Computed values

## Na2LaYSe4 (P2/m), Br substituting for Se (next to 1 La, 3 Na and 2 Y), 1 in 16
PBEsol results
computed widest gap near the Fermi level: 1.831 eV
computed gap between filled and empty levels: 0.000 eV

## Y2C3N6 (C2/m), As substituting for N (site 2 of 3), 8.33% As
HSE06 results
computed widest gap near the Fermi level: 3.050 eV
computed gap between filled and empty levels: 3.050 eV

## trigonal CdMgSe2 (P3m1, #156), arsenic incorporated on the selenium sublattice (site 5 of 6), on 1 of 24 sublattice sites
PBEsol results
remark: doubtful: the moment doesn't fit the electron count, so bands are partly filled on this k-mesh
computed widest gap near the Fermi level: 0.899 eV
computed gap between filled and empty levels: 0.000 eV

## chalcopyrite CdSiAs2
mBEEF results
computed widest gap near the Fermi level: 1.142 eV
computed gap between filled and empty levels: 1.142 eV
measured: band gap 1.55 eV (chalcopyrite, at Γ)

## trigonal Te (P3121, #152)
PBEsol+D3 results
computed widest gap near the Fermi level: 0.232 eV
computed gap between filled and empty levels: 0.232 eV
measured: band gap 0.34 eV (crystalline Te)

## rhombohedral La2MgGeO6 (R-3, #148), antimony incorporated on the germanium sublattice, on 1 of 7 sublattice sites
PBEsol results
computed widest gap near the Fermi level: 3.398 eV
computed gap between filled and empty levels: 0.196 eV

## rhombohedral MoMg3O6 (R3, #146)
HSE12 results
computed widest gap near the Fermi level: 4.283 eV
computed gap between filled and empty levels: 4.283 eV

## tetragonal TlIO4 (I41/a, #88), neutral oxygen vacancy, 24-atom simulation cell
PBEsol results
computed widest gap near the Fermi level: 1.493 eV
computed gap between filled and empty levels: 1.493 eV

## orthorhombic SnSrS2 (Pmn21, #31), neutral tin vacancy, 32-atom simulation cell
HSE06 results
computed widest gap near the Fermi level: 0.734 eV
computed gap between filled and empty levels: 0.734 eV

## BaPtAs2O8 (C2/m)
HSE06 results
computed widest gap near the Fermi level: 3.371 eV
computed gap between filled and empty levels: 3.371 eV

## trigonal Cd6S4SeTe (P3m1, #156)
r²SCAN results
computed widest gap near the Fermi level: 0.299 eV
computed gap between filled and empty levels: 0.299 eV

## hexagonal CuY3SiS7 (P63, #173), antimony incorporated on the sulfur sublattice (site 2 of 3), on 1 of 14 sublattice sites
HSE06 results
computed widest gap near the Fermi level: 1.192 eV
computed gap between filled and empty levels: 0.627 eV
net spin moment of the cell: 1 μB
largest spin moment on one atom: 0.239 μB

## monoclinic TiAl2PbO6 (C2/c, #15), neutral hydrogen at an interstitial site, 40-atom simulation cell
HSE06 results
computed widest gap near the Fermi level: 3.422 eV
computed gap between filled and empty levels: 1.257 eV
net spin moment of the cell: 1 μB
largest spin moment on one atom: 0.166 μB

## YHBrI, neutral bromine vacancy in a sheet, 36-atom simulation cell
HSE06 results
computed widest gap near the Fermi level: 2.293 eV
computed gap between filled and empty levels: 1.382 eV
net spin moment of the cell: 1 μB

## monoclinic Ga2In4P5As (Pm, #6)
HLE16 results
computed widest gap near the Fermi level: 0.998 eV
computed gap between filled and empty levels: 0.998 eV

## rhombohedral NbLiO3 (R3c, #161)
DD-RSH-CAM results
computed widest gap near the Fermi level: 5.933 eV
computed gap between filled and empty levels: 5.933 eV
measured: optical gap 3.8 eV (optical absorption)